Task: estimate the transition-state theory on optB88-vdW//r²SCAN+rVV10 result for H2O adsorbed on a full inhibitor layer of 1-hexyne (bound by BuCCH → C6H9* + ½ H2; 6.1 per nm²) on clean Cu(111) surface (at a gas pressure of 10 Pa, in a 1.48 nm² simulation cell) (remark: r2SCAN+rVV10 missed its lab check on layers' densities and losses; includes a rearrangement of the surface).
Answer: log10 of the equilibrium fractional coverage by the intact molecule, ignoring reactions (250 °C) -10.7

Q: What does transition-state theory on r²SCAN+rVV10 give for tetrakis(dimethylamido)zirconium adsorbed on a full inhibitor layer of butanethiol (bound by BuSH + OH* → C4H9S* + H2O; 3.0 per nm²), less one molecule per cell, on hydroxylated m-ZrO2(-111) slab carrying 4.5 bridging OH per nm² (1.33 nm² surface unit cell) (remark: not checked against measurements; it binds more strongly between the inhibitors; with estimated vibrations)?
A: The Arrhenius activation energy of molecular desorption (250 °C) is 1.45 eV, the log10 of the prefactor of molecular desorption in s⁻¹ (250 °C) is 25.2, the log10 of the rate constant of molecular desorption in s⁻¹ (150 °C) is 7.9 and the log10 of the rate constant of molecular desorption in s⁻¹ (250 °C) is 11.2.

Task: estimate the transition-state theory on rev-vdW-DF2//r²SCAN+rVV10 result for the reaction MoO2Cl2 → MoO2Cl2* (between the inhibitors) at a full inhibitor layer of butanal (bound by butanal → C4H7O* + ½ H2; 6.1 per nm²), less one molecule per cell, on clean Co(0001) surface (at a gas pressure of 10 Pa, in a 1.47 nm² simulation cell) (remark: not checked against measurements; from a constrained structure, not a true saddle; the inhibitors move aside, over an unknown barrier; the reference layer relaxed to a lower form; the top may be a constrained point on the way into the layer; with estimated vibrations).
Answer: Arrhenius activation energy of the reaction from the adsorbed state (400 °C) 0.74 eV, log10 of the rate constant of the reaction from the adsorbed state in s⁻¹ (400 °C) 6.6, log10 of the reverse rate constant in s⁻¹ (400 °C) 0.4 and log10 of the forward rate per site in s⁻¹, ignoring the reverse reaction (400 °C) -3.9

Q: What does r²SCAN+rVV10 give for bis(cyclopentadienyl)ruthenium adsorbed on hydroxylated monoclinic HfO2(-111), with 2.3 terminal OH and 2.3 bridging OH per nm² (1.31 nm² cell) (remark: the reference surface relaxed to a lower form)?
A: The change in the cell's dipole moment on adsorption (positive if its positive end points outward) is 0.18 e Å, the zero-point correction to the adsorption energy is 0.03 eV and the harmonic entropy of adsorption (250 °C, 1 bar) is -160 J/(mol K).

Task: estimate the transition-state theory on optB88-vdW//r²SCAN+rVV10 result for tricarbonyl(trimethylenemethane)ruthenium adsorbed on a full inhibitor layer of phenol (bound by phenol → C6H5O* + H*; 1.7 per nm²), less one molecule per cell, on a-Si3N4 with an areal density of 4.3 per nm² for NH2 and 4.3 per nm² for NH (1.16 nm² surface unit cell) (remark: not checked against measurements; one patch of a glass that a learned potential made; the slab has a lower form; with estimated vibrations).
Answer: Arrhenius activation energy of molecular desorption (250 °C) 0.82 eV, log10 of the rate constant of molecular desorption in s⁻¹ (150 °C) 7.8, log10 of the rate constant of molecular desorption in s⁻¹ (250 °C) 9.6 and log10 of the rate constant of molecular desorption in s⁻¹ (350 °C) 10.9

Task: estimate the HSE06-D3(BJ)//r²SCAN+rVV10 result for the reaction WF6 → WF5* + F* at a full inhibitor layer of (dimethylamino)trimethylsilane (bound by SiMe3(NMe2) + H* → SiC3H9* + C2H7N; 2.7 per nm²) on a-Al2O3 (7.2 OH/nm²) (1.11 nm² surface unit cell) (remark: not checked against measurements; one patch of a glass that a learned potential made; the slab has a lower form).
Answer: transition-state energy (relative to the separated reactants) 0.91 eV, activation barrier (from the adsorbed state) 1.36 eV, shift of the transition-state energy by the inhibitor (inhibited less uninhibited surface, each at its best site) 2.41 eV and reaction energy (from the separated reactants to the adsorbed products) 0.83 eV

Q: What does optB88-vdW//r²SCAN+rVV10 give for the reaction MoO2Cl2 → MoO2Cl* + Cl* at a full inhibitor layer of 1,3-diisopropylimidazol-2-ylidene (bound by IiPr → C9H15N2* + ½ H2; 1.7 per nm²) on pristine (100) surface of TiN (1.78 nm² surface unit cell) (remark: not checked against measurements; from a constrained structure, not a true saddle; its electronic state is in doubt)?
A: The transition-state energy (relative to the separated reactants) is -2.92 eV, the activation barrier (from the adsorbed state) is 0.70 eV and the shift of the transition-state energy by the inhibitor (inhibited less uninhibited surface, each at its best site) is 0.56 eV.

Q: What does r²SCAN+rVV10 give for tetrakis(dimethylamido)hafnium adsorbed on a full inhibitor layer of diethyl disulfide (bound by Et2S2 → 2 C2H5S*; 2.7 per nm²) on clean W(110) surface (1.48 nm² surface unit cell) (remark: not checked against measurements)?
A: The molecular adsorption energy (negative if bound) is -0.73 eV.

Q: What does r²SCAN+rVV10 give for the reaction Ru(acac)3 → C15H20O6Ru* + H* (by C-H scission; Ru(acac)3 = tris(acetylacetonato)ruthenium) at a full inhibitor layer of (dimethylamino)trimethylsilane (bound by SiMe3(NMe2) → SiC5H14N* + ½ H2; 1.9 per nm²) on clean Ru(0001) surface (1.57 nm² surface unit cell) (remark: an unconfirmed saddle; the inhibitors move aside, over an unknown barrier)?
A: The reacting C-H distance at the transition state is 1.58 Å, the reacting H-Ru distance at the transition state is 1.75 Å and the reacting C-Ru distance at the transition state is 2.37 Å.

Task: estimate the transition-state theory on optB88-vdW//r²SCAN+rVV10 result for the reaction O-H* + Ru(EtCp)(dmpd) → O-Ru(EtCp)* + Hdmpd (Ru(EtCp)(dmpd) = (2,4-dimethylpentadienyl)(ethylcyclopentadienyl)ruthenium) at a full inhibitor layer of acetic acid (bound by AcOH + OH* → C2H3O2* + H2O; 0.7 per nm²) on SiOCH model surface of methylated a-SiO2 (2.8 Si-CH3/nm², 1.4 OH/nm²) (at a gas pressure of 10 Pa, in a 1.45 nm² simulation cell) (remark: not checked against measurements; from a constrained structure, not a true saddle; one patch of a glass that a learned potential made; the slab may have a lower form; the top may be a constrained point on the way into the layer; with estimated vibrations).
Answer: log10 of the rate constant of the reaction from the adsorbed state in s⁻¹ (250 °C) -0.3

Q: What does transition-state theory on rev-vdW-DF2//r²SCAN+rVV10 give for the reaction CoCp2 → Co(C5H5)* + C5H5* (CoCp2 = bis(cyclopentadienyl)cobalt) on clean Mo(110) surface (at a gas pressure of 10 Pa, in a 1.12 nm² simulation cell) (remark: this method missed its lab check on sticking probabilities; crowded by its periodic images; from a constrained structure, not a true saddle; the adsorbed molecule has a nearly broken bond; with estimated vibrations)?
A: The log10 of the net rate per site in s⁻¹, ignoring competing reactions (150 °C) is -2.8, the log10 of the net rate per site in s⁻¹, ignoring competing reactions (250 °C) is 0.2, the log10 of the net rate per site in s⁻¹, ignoring competing reactions (350 °C) is 2.3 and the log10 of the net rate per site in s⁻¹, ignoring competing reactions (450 °C) is 3.5.

Q: What does transition-state theory on HSE06-D3(BJ)//r²SCAN+rVV10 give for the reaction O-[C3H9Si]* + HfCl4 → O-HfCl3* + [C3H9Si]Cl at a full inhibitor layer of (dimethylamino)trimethylsilane (bound by SiMe3(NMe2) + H* → SiC3H9* + C2H7N; 3.4 per nm²), less one molecule per cell, on OH/H-terminated Si(100)-(2×1) (one of each per dimer, all OH on the same side of the dimer row) (at a gas pressure of 10 Pa, in a 1.18 nm² simulation cell) (remark: not checked against measurements; with estimated vibrations)?
A: The log10 of the net rate per site in s⁻¹, ignoring competing reactions (150 °C) is -14.1, the log10 of the net rate per site in s⁻¹, ignoring competing reactions (250 °C) is -11.5 and the log10 of the net rate per site in s⁻¹, ignoring competing reactions (350 °C) is -9.9.

Task: estimate the r²SCAN+rVV10 result for the reaction O-H* + MoO2Cl2 → O-MoO2Cl* + HCl at a full inhibitor layer of 3-hexyne (bound by hexyne + H* → C6H11*; 2.7 per nm²), less one molecule per cell, on a-WO3 surface (4.1 OH nm⁻²) representing the native oxide of tungsten (1.46 nm² surface unit cell) (remark: not checked against measurements; one patch of a glass that a learned potential made; the top may be a constrained point on the way into the layer).
Answer: transition-state energy (relative to the separated reactants) -0.16 eV, activation barrier (from the adsorbed state) 0.48 eV and shift of the transition-state energy by the inhibitor (inhibited less uninhibited surface, each at its best site) 0.13 eV

Q: What does rev-vdW-DF2//r²SCAN+rVV10 give for the reaction N-H* + Ru(EtCp)2 → N-Ru(EtCp)* + EtCpH (Ru(EtCp)2 = bis(ethylcyclopentadienyl)ruthenium) on θ-TaN(0001), with a full layer of NH in the places of the next N (0.89 nm² cell) (remark: r2SCAN+rVV10 missed its lab check on barriers; a structure isn't fully relaxed; crowded by its periodic images; its electronic state is in doubt)?
A: The activation barrier (from the adsorbed state) is 3.36 eV and the transition-state energy (relative to the separated reactants) is 2.48 eV.

Q: What does transition-state theory on rev-vdW-DF2//r²SCAN+rVV10 give for the reaction C4H7O* → C3H7* + CO* at a full inhibitor layer of butanal (bound by butanal → C4H7O* + ½ H2; 5.4 per nm²) on clean Pt(111) surface (1.67 nm² surface unit cell) (remark: r2SCAN+rVV10 missed its lab check on layers' densities and losses; other bonds change too; the loss may only thin the layer; the product can fall back, so it assumes a further step that takes 1 s; the products may lie far above their lowest places; the reference surface relaxed to a lower form; with estimated vibrations)?
A: The log10 of the net rate per site in s⁻¹, ignoring competing reactions (150 °C) is -5.9, the log10 of the net rate per site in s⁻¹, ignoring competing reactions (250 °C) is -2.2, the log10 of the net rate per site in s⁻¹, ignoring competing reactions (350 °C) is -0.4 and the log10 of the net rate per site in s⁻¹, ignoring competing reactions (450 °C) is -0.2.

Q: What does rev-vdW-DF2//r²SCAN+rVV10 give for the reaction Mo(NtBu)2(NMe2)* + H2 → MoH(NtBu)2* + HNMe2 on O-bound bis(tert-butylimido)(dimethylamido)molybdenum fragment from the reaction of Mo(NtBu)2(NMe2)2 with surface O-H (byproduct HNMe2) on amorphous Ta2O5 having 4.7 OH per nm² (1.27 nm² surface unit cell) (remark: not checked against measurements; one patch of a glass that a learned potential made; the reference surface relaxed to a lower form; the slab has a lower form)?
A: The activation barrier (from the adsorbed state) is 1.13 eV, the transition-state energy (relative to the separated reactants) is 1.07 eV, the reaction energy (from the separated reactants to the adsorbed products) is -0.32 eV, the reaction energy (from the separated reactants to the separated products) is 0.85 eV and the desorption energy of the gaseous product is 1.18 eV.

Q: What does r²SCAN+rVV10 give for the reaction [C4H9O3P]H* + Ru(EtCp)2 → [C4H9O3P]Ru(EtCp)* + EtCpH (Ru(EtCp)2 = bis(ethylcyclopentadienyl)ruthenium) at a full inhibitor layer of butylphosphonic acid (bound by BuPO3H2 → PC4H10O3* + H*; 2.8 per nm²) on wurtzite CoO(0001) with 5.7 bridging OH per nm² (a model of cobalt's native oxide) (1.40 nm² cell) (remark: an unconfirmed saddle)?
A: The reacting H-C distance at the transition state is 1.39 Å, the reacting Ru-O distance at the transition state is 2.25 Å, the reacting O-H distance at the transition state is 1.22 Å, the reacting Ru-C distance at the transition state (shortest of 5) is 2.15 Å and the reacting Ru-C distance at the transition state (longest of 5) is 2.94 Å.

Q: What does transition-state theory on r²SCAN+rVV10 give for the reaction O-H* + Hf(NMe2)4 → O-Hf(NMe2)3* + HNMe2 (Hf(NMe2)4 = tetrakis(dimethylamido)hafnium) on hydroxylated rutile SnO2(110) (4.7 terminal and 4.7 bridging OH per nm²) (at a gas pressure of 10 Pa, in a 1.29 nm² simulation cell) (remark: this method missed its lab check on sticking probabilities; a lower, reacted state exists; an upper limit; no saddle was found; sensitive to the slab's thickness)?
A: The log10 of the reaction probability per collision (250 °C) is 0.0.